Simulation summary

a-SiO2, reaction Si-O + H2O → Si-OH + H-O of one molecule with one Si-O bond, minimum over the sampled bonds of this type by r²SCAN+rVV10 (remark: barely checked against measurements; a learned potential made the glass; probably about 0.2 eV too low, to judge by coupled cluster on molecules; the attacked bond doesn't fully break) -> transition-state energy (relative to the free gas and the empty glass) 0.35 eV
pristine W(110), reaction Hf(NMe2)4 → C8H23HfN4* + H* (by C-H scission; Hf(NMe2)4 = tetrakis(dimethylamido)hafnium) at a full inhibitor layer of 1-hexyne (bound by BuCCH → C6H9* + ½ H2; 5.4 per nm²), 1.48 nm² of surface per supercell by rev-vdW-DF2//r²SCAN+rVV10 (remark: not checked against measurements; from a constrained structure, not a true saddle) -> transition-state energy (relative to the separated reactants) 4.56 eV, activation barrier (from the adsorbed state) 5.11 eV, shift of the transition-state energy by the inhibitor (inhibited less uninhibited surface, each at its best site) 7.60 eV
a-Si3N4, reaction Si-N + H2 → Si-H + H-N of one molecule with one Si-N bond, for one 1.79 Å Si–N bond chosen for its low-energy transition state, attacked Si coordinated by 4 N, leaving N by 3 Si, Si–N–Si angles 108° and 123° to that bond by r²SCAN on r²SCAN+rVV10 geometries (remark: barely checked against measurements; a learned potential made the glass; other bonds change too; probably about 0.2 eV too low, to judge by coupled cluster on molecules) -> transition-state energy (relative to the free gas and the empty glass) 1.61 eV, activation barrier (from the molecule's lowest state beside the bond) 0.64 eV
bare Ru(0001), reaction [C2H5O]* + Hf(NEtMe)4 → NEtMe* + [C2H5O]Hf(NEtMe)3 (Hf(NEtMe)4 = tetrakis(ethylmethylamido)hafnium) at a full inhibitor layer of ethanol (bound by EtOH → C2H5O* + ½ H2; 5.7 per nm²), less one molecule per cell,, 1.57 nm² cell by r²SCAN+rVV10 (remark: not checked against measurements; an unconfirmed saddle; the top may be a constrained point on the way into the layer) -> transition-state energy (relative to the separated reactants) 0.66 eV, activation barrier (from the adsorbed state) 1.45 eV
amorphous Al2O3 with 7.2 OH per nm², reaction MoCl5 → MoCl4* + Cl* at a full inhibitor layer of butylphosphonic acid (bound by BuPO3H2 + OH* → PC4H10O3* + H2O; 5.4 per nm²), less one molecule per cell,, 1.11 nm² cell by optB88-vdW//r²SCAN+rVV10 (remark: not checked against measurements; an unconfirmed saddle; one patch of a glass that a learned potential made; the reference layer relaxed to a lower form; the slab has a lower form) -> transition-state energy (relative to the separated reactants) 0.55 eV, activation barrier (from the adsorbed state) 2.06 eV, shift of the transition-state energy by the inhibitor (inhibited less uninhibited surface, each at its best site) 2.13 eV